Simulation summary

Compound, Symmetry, Functional, Remark, ΔE_mix vs. P6/mmm Ti and P6/mmm Nb [meV/atom]
TiNb2, P63/mmc, MS-PBEl, doubtful: the cell and its end members may not have kept one structure, 4.660